Calculated properties

Formula	Space group	System	Functional	Result	measured
Cs$_3$Au$_2$Cl	P$\bar{3}$m1	-	r2SCAN meta-GGA	average volume per atom 38 Å³/atom	-
elpasolite K2LiScF6	Fm-3m	-	r²SCAN0	calculated minimum direct band gap 10.86 eV; mass density 3.07 g/cc; energy relative to competing phases -17 meV atom⁻¹	-
laffittite (AgHgAsS$_3$)	-	-	r2SCAN meta-GGA	mass density 5.85 g/cc; energy relative to competing phases 4 meV atom⁻¹; E$_{coh}$ 2.70 eV atom⁻¹	density 6.11 g/cm³ (laffittite)
BaMoO$_3$	P4/mbm	-	r²SCAN+U	average volume per atom 14 Å³/atom	-
Na$_3$Cu$_2$(PO$_4$)$_3$	C2/c	-	r2SCAN meta-GGA	average volume per atom 12 Å³/atom	-
CsCrS2	R-3m	-	r2SCAN meta-GGA	mass density 4.47 g/cc; energy relative to competing phases 29 meV atom⁻¹; E$_{coh}$ 3.69 eV atom⁻¹	-
LaCrTeO$_6$	P312	-	r²SCAN+U	net magnetic moment μ 0.0 μB per atom	-
Cu$_4$BS$_3$	R$\bar{3}$	-	HSE06 hybrid DFT	net magnetic moment μ 0.0 μB per atom	-
cobalt(III) oxide	Immm	without spin polarization	r²SCAN+U	heat of formation -1.0 eV atom⁻¹	-
SrZrN$_2$	R$\bar{3}$m	-	r2SCAN meta-GGA	heat of formation -1.6 eV atom⁻¹	-
LuIn	P4/mmm	-	r2SCAN meta-GGA	average volume per atom 25 Å³/atom	-
CoV$_3$O$_6$	P1	-	r²SCAN+U	net magnetic moment μ 0.2 μB per atom	-
KCoBr$_3$	R$\bar{3}$c	-	r²SCAN+rVV10 fit to orders, Monte Carlo	Néel temperature from energy mapping 303 K	-
NbV$_2$Al	Fm$\bar{3}$m	-	DFT (PBEsol)	largest atomic magnetic moment 1.34 μ_B; magnetisation μ$_{0M}$ 0.00 T; magnetic energy difference ΔE = E$_{other}$ − E$_{FM}$ (lowest-energy other order) -59 meV per magnetic atom	-
Na$_5$VO$_4$(SO$_4$)	Pmn2$_1$	-	r2SCAN meta-GGA	net magnetic moment μ 0.0 μB per atom	-
ZrVF$_6$	Fm$\bar{3}$m	-	DFT (PBEsol)	mass density 3.22 g/cc	-
NiRuAl$_2$	Fm$\bar{3}$m	-	r2SCAN meta-GGA	mass density 7.11 g/cc; E$_{coh}$ 5.27 eV atom⁻¹; density of states at the Fermi level 0.40 per eV per atom	-
Ra$_2$YGaTe$_5$	P$\bar{1}$	-	HSE06 hybrid DFT	calculated bandgap energy 1.8 eV	-
VRe$_2$	I4/mmm	-	r2SCAN meta-GGA	K$_0$ 333 GPa	-
PtAu$_3$	R$\bar{3}$m	-	r²SCAN+rVV10	mass density 19.64 g/cc; energy relative to competing phases 10 meV atom⁻¹; E$_{coh}$ 4.38 eV atom⁻¹; density of states at the Fermi level 0.36 per eV per atom	-
SrCaBi	I4/mmm	-	r2SCAN meta-GGA	heat of formation -0.9 eV atom⁻¹	-
YH$_2$Br	P2$_1$/m	-	G0W0 from r²SCAN, before the exciton	calculated E$_g$ (G0W0, no excitonic correction) 4.40 eV	-
BaAs2O6	C2/c	-	r2SCAN meta-GGA	calculated bandgap energy 3.9 eV	-
BiGaO$_3$	R3c	-	r²SCAN+rVV10	heat of formation -1.7 eV atom⁻¹	-